DFT results

Q: What does optB88-vdW give for Ni$_{3}$SO$_{6}$ (R3, No. 146) (spins ferromagnetic)?
A: The magnetic moment is 0.60 μB per atom.

Q: What does PET-OMat-S (machine-learned potential) give for ordered Sn$_{0.625}$Si$_{0.375}$ (P$\bar{4}$3m, No. 215)?
A: The lowest optical phonon at the zone centre (negative if imaginary) is 52.30 cm⁻¹.

Task: estimate the HSEsol result for cubic ZrO$_{2}$.
Answer: calculated band gap 4.96 eV
Experimentally, ZrO2 (Fm-3m) has a band gap of 5.8 eV (cubic fluorite, indirect).

Q: What does rev-vdW-DF2 give for GeBi$_{3}$GaTe$_{7}$ (P3m1, No. 156)?
A: The density of states within about 0.4 eV of the Fermi level is 0.254 states/eV per atom.

Task: estimate the PBE result for MgSnV2O8 (Amm2).
Answer: formation energy -1.96 eV per atom

Task: estimate the PBE result for GaP (P4/mmm, No. 123).
Answer: calculated band gap 0.00 eV
Experiment gives GaP (zincblende, F-43m) a band gap of 2.25 eV (indirect).

Task: estimate the SCAN result for PtGe$_{2}$ (Pnnm, No. 58) (remark: doubtful: it includes the strain energy of another functional's geometry).
Answer: formation energy -0.48 eV per atom

Task: estimate the PET-OMat-S (machine-learned potential) result for MgCdCo2O4 (Pm) (remark: not the ground state).
Answer: lowest optical phonon at the zone centre (negative if imaginary) 61.52 cm⁻¹

Task: estimate the PET-OMat-S (machine-learned potential) result for Cu$_{4}$Co (P$\bar{1}$, No. 2).
Answer: formation energy 0.13 eV per atom

Q: What does PBEsol give for VNbO4 (Cmmm) (spins alternating (001) planes)?
A: The largest spin moment on one atom is 1.031 μB and the energy relative to the ferromagnetic start is 99.74 meV per V atom.

Task: estimate the r2SCAN result for neighborite (MgNaF$_{3}$).
Answer: calculated band gap 8.04 eV

Q: What does PBEsol give for Si5GeN8 (Pm)?
A: The hole mass (harmonic mean over directions) is 1.064 m_e.

Task: estimate the PET-MAD-S 1.6+D3(BJ) (machine-learned potential) result for HfSSe (P3m1, No. 156) (P3m1 order with 25% unlike pairs).
Answer: formation energy -1.72 eV per atom

Q: What does HSE06 give for ZnCaAsI (P3m1, No. 156)?
A: The calculated smallest direct gap is 0.527 eV.

Task: estimate the PET-OMat-S (machine-learned potential) result for Rh$_{2}$ThSi$_{2}$ (I4/mmm, No. 139) (-1.2% biaxial strain in the (100) plane).
Answer: energy relative to the unstrained cell 3.954 meV/atom and mean in-plane stress, positive in tension -3.143 GPa

Q: What does PBE give for GeO$_{2}$ (I$\bar{4}$m2, No. 119) (+1% biaxial strain in the (100) plane)?
A: The lattice constant c is 5.170 Å, the density is 3.221 g/cm³, the mean distance to the nearest neighbour is 1.780 Å, the shortest distance from O to its first shell of neighbours is 1.778 Å, the longest distance from O to its first shell of neighbours is 1.786 Å and the strain normal to the (100) plane is -0.795 %.
In the lab, unstrained GeO2 (amorphous) shows a density of 3.629 g/cm³.

Task: estimate the rVV10 result for PdTaNbSe6 (Cm) (-0.75% biaxial strain in the (001) plane).
Answer: volume 22.7 Å³ per atom

Q: What does PET-OMat-S (machine-learned potential) give for ordered Ta$_{0.5}$Nb$_{0.5}$Ru$_{3}$ (P4/mmm, No. 123)?
A: The shear modulus (Hill average) is 114.9 GPa, the Young's modulus (Hill average) is 299.4 GPa, the elastic constant C11 is 351.8 GPa, the elastic constant C12 is 204.3 GPa, the elastic constant C13 is 204.1 GPa and the elastic constant C33 is 351.7 GPa.

Q: What does PBE+D3(BJ) give for AlB$_{3}$N$_{4}$ (Imm2, No. 44)?
A: The lowest optical phonon at the zone centre (negative if imaginary) is -213.7 cm⁻¹.

Task: estimate the PET-OMat-S (machine-learned potential) result for ReMgSr$_{2}$O$_{6}$ (Fm$\bar{3}$m, No. 225) (+2.25% shear strain between [001] and [110]).
Answer: energy relative to the unstrained cell 1.485 meV/atom and shear stress 1.672 GPa

Q: What does PBEsol give for AuIn$_{2}$Sb$_{3}$ (Imm2, No. 44)?
A: The formation energy is 0.05 eV per atom.

Task: estimate the r2SCAN result for TaK$_{2}$SbO$_{6}$ (Fm$\bar{3}$m, No. 225) (remark: without LO-TO splitting).
Answer: highest zone-center phonon 887 cm⁻¹

Task: estimate the TPSS result for GeSn3O8 (P-4m2) (remark: doubtful: it includes the strain energy of another functional's geometry).
Answer: formation energy -1.68 eV per atom

Q: What does SevenNet-l3i5 (machine-learned potential) give for LaAsO$_{4}$ (Cmc2$_{1}$, No. 36)?
A: The volume is 12.9 Å³ per atom.